{"compound": "fragmentation of surface-bound Al(CH3)3 into Al(CH3)2 and CH3 adsorbates on Al-terminated RuAl(100) after preadsorption of 5.6 × 10¹⁴ Cl atoms/cm²", "system": "1.07 nm² surface supercell", "method": "rev-vdW-DF2", "remark": "this method missed its lab check on clean surfaces' barriers; the search may have missed a lower arrangement of the layer", "activation barrier from the adsorbed reactant [eV]": 0.57, "reverse activation barrier from the separately adsorbed products [eV]": 0.71, "energy of the transition state relative to the gas-phase reactant [eV]": -1.22, "energy of the transition state less that on the clean surface, both relative to the gas [eV]": -0.68}
{"compound": "CH3CH(CH3)OH(ads) → CH3CH(CH2)OH(ads) + H(ads) on Mo(110) at a Br precoverage of 5.3 nm⁻²", "system": "1.12 nm² surface supercell", "method": "RPBE//rev-vdW-DF2", "remark": "the layer rearranges into a higher form than its reference, and a lower one may exist; the reactant is unbound in this method, so this means little", "activation barrier from the adsorbed reactant [eV]": 1.19}
{"compound": "HCOOH(a) → HCO(a) + OH(a) on chlorine-precovered ruthenium (0001) at 5.9 Cl nm⁻²", "system": "1.02 nm² surface supercell", "method": "RPBE//rev-vdW-DF2", "remark": "the barrier may be too high, as the path starts above the reactants' lowest state", "activation barrier from the adsorbed reactant [eV]": 1.22, "reverse activation barrier from the separately adsorbed products [eV]": 0.80, "energy of the transition state less that on the clean surface, both relative to the gas [eV]": 0.79}
{"compound": "NbBr5(a) → NbBr4(a) + Br(a) on Si-terminated NbSi2(10-12) predosed to a coverage of 16.9 Nb atoms/nm²", "system": "1.53 nm² surface supercell", "method": "r2SCAN+rVV10//rev-vdW-DF2", "remark": "the same calculation in rev-vdW-DF2 missed its lab check on clean surfaces' barriers; the surface itself rearranges; a bond is so stretched that an adsorbate may be little more than its pieces; the layer rearranges into a lower form than its reference; an adsorbed state may be short-lived; it may split as it lands; counts from the reactant's rearranged layer; the layer is metastable; only an estimate, as no saddle converged; the top lies below the separated reactants or products", "activation barrier from the adsorbed reactant [eV]": -0.12}
{"compound": "dissociation of adsorbed CHC(O)CHC(O)O into adsorbed CC(O)CHC(O)O and H on Rh(100)", "method": "rev-vdW-DF2", "remark": "this method missed its lab check", "activation barrier from the adsorbed reactant [eV]": 0.66}
{"compound": "dissociation of adsorbed CCHCHCHCHC into adsorbed CCHCHCHCC and H on Ir(100)", "method": "optB88-vdW//rev-vdW-DF2", "remark": "the same calculation in rev-vdW-DF2 missed its lab check", "activation barrier from the adsorbed reactant [eV]": 0.52}
{"compound": "reaction Ni(tmeda)Cl2* → Ni(tmeda)Cl* + Cl* on Ni/Si-terminated NiSi(010) (axes b < a < c)", "system": "tmeda: tetramethylethylenediamine", "method": "r2SCAN+rVV10//rev-vdW-DF2", "remark": "the same calculation in rev-vdW-DF2 missed its lab check; may be bound too weakly, as this method favours another spin; the barrier may be too low, as DFT didn't follow the whole path; it probably has a faster way to split", "activation barrier from the adsorbed reactant [eV]": 0.06, "energy of the transition state relative to the gas-phase reactant [eV]": -2.52}
{"compound": "loss of one H atom from adsorbed CH2CCHC(CH2)O to the surface, forming CH2C(O)CHCCH* and H*, on Al-terminated NiAl(100)", "method": "optB88-vdW//rev-vdW-DF2", "remark": "the same calculation in rev-vdW-DF2 missed its lab check", "activation barrier from the adsorbed reactant [eV]": 0.61}
{"compound": "reaction Al(CH3CH(CH2)CH3)I* → AlI* + CH3CH(CH2)CH3* on Al/Cu-terminated θ-CuAl2(101)", "method": "RPBE//rev-vdW-DF2", "activation barrier from the adsorbed reactant [eV]": 0.99}
{"compound": "reaction Mo(N(CH3)2)4* → Mo(CH3NCH2)(N(CH3)2)3* + H* on Si-terminated Mo5Si3(110)", "method": "r2SCAN+rVV10//rev-vdW-DF2", "remark": "the same calculation in rev-vdW-DF2 missed its lab check", "activation barrier from the adsorbed reactant [eV]": 1.07, "energy of the transition state relative to the gas-phase reactant [eV]": -1.65}